PET-OMat-S+D3(BJ) (machine-learned potential) predicts that In5P4Sb [R3m] has a heat of formation of -0.12 eV atom⁻¹.
r2SCAN+rVV10 predicts that YZnSiN3 [Cc] (remark: doubtful: it includes the strain energy of another functional's geometry) has a heat of formation of -1.31 eV atom⁻¹.
PET-MAD-S 1.6 (machine-learned potential) predicts that AlBaSi [P-6m2] has a heat of formation of -0.48 eV atom⁻¹.
vdW-DF-cx gives β-quartz GeO2 a heat of formation of -1.56 eV atom⁻¹. As measured, GeO2 (phase not stated) has a formation enthalpy of -580 kJ/mol, or -2 eV/atom (298 K).
RPBE gives Pt3Rb2S4 [Fmmm] a heat of formation of -0.70 eV atom⁻¹.
r2SCAN predicts that GeHf3O8 [C2/m] (remark: doubtful: it includes the strain energy of another functional's geometry) has a heat of formation of -3.33 eV atom⁻¹.
LDA gives AsClTa [R3m] a heat of formation of -0.64 eV atom⁻¹.
PET-MAD-S 1.6 (machine-learned potential) predicts that In2GaB3N3P3 [P31m] has a heat of formation of -0.35 eV atom⁻¹.
PBE gives AlGaN2 [P3m1] a heat of formation of -0.93 eV atom⁻¹.
PET-OMat-S (machine-learned potential) gives MnP2V [Pmn21] a heat of formation of -0.70 eV atom⁻¹.
PET-OMAD-S (machine-learned potential) predicts that Au3Cu [P4/mmm] has a heat of formation of -0.03 eV atom⁻¹. In the lab, Au3Cu (phase not stated) shows a formation enthalpy of -16.1 kJ/mol (298 K).
PBE+D3 predicts that 2H-SiC [P63mc] (remark: doubtful: it includes the strain energy of another functional's geometry) has a heat of formation of -0.29 eV atom⁻¹. Experiment gives SiC (phase not stated) a formation enthalpy of -15 kcal/mol (298 K).
PBE gives Al2CoNi [P21] (remark: doubtful: it includes the strain energy of another functional's geometry) a heat of formation of -0.52 eV atom⁻¹.
LDA gives HfZrSSe3 [Pm] (remark: doubtful: it includes the strain energy of another functional's geometry) a heat of formation of -1.43 eV atom⁻¹.
LDA gives rock-salt ScN [Fm-3m] (remark: doubtful: it includes the strain energy of another functional's geometry) a heat of formation of -2.32 eV atom⁻¹. In the lab, it shows a formation enthalpy of -285 kJ/mol (298 K).
PBE+D3(BJ) predicts that a sheet of Mo2TeS3 [Cm] (1 layer) has a heat of formation of -0.71 eV atom⁻¹.